DFT results

We ran one-shot HSE06 on r2SCAN+rVV10 orbitals and geometries on an unsupported (100) nanosheet comprising 6 cationic layers of antipolar Pbca-ZrO₂ (hkl for a 10.1 × 5.3 × 5.1 Å cell, 1 O_ads (peroxo) per 27 Å² cell per side) (remark: this method missed its lab check; the k-mesh can miss a band edge) and found that its ionization energy (IE) from the bulk VBM to the mean vacuum level of the two faces is 8.57 eV.
We ran one-shot HSE06 on r2SCAN+rVV10 orbitals and geometries on an unsupported (101) nanosheet comprising 7 cationic layers of orthorhombic Pbcn-HfO₂ (clean slab, indexed to a 4.9 × 5.7 × 5.2 Å bulk cell) (remark: this method missed its lab check; the k-mesh can miss a band edge) and found that its ionisation energy from the bulk band edge (face with the higher vacuum level) is 7.87 eV and its bulk-referenced ionization potential on the side with the lower vacuum level is 7.56 eV.
When a polar o-phase (Pca21) Hf₀.₅Zr₀.₅O₂ (111) film with 8 layers of metal ions and vacuum on both sides (1 × (F⁻ adsorbate on the positive side, substitutional F at an O site on the negative side) per 45 Å² cell, Hf and Zr occupying alternate planes, polar along c) is calculated with r2SCAN+rVV10 (remark: the same calculation in HSE06 missed its lab check; the k-mesh can miss a band edge), the IP (bulk VBM, P⁺ surface) is 7.77 eV and the ionisation energy I from bulk Ev at the surface with negative bound charge is 7.06 eV.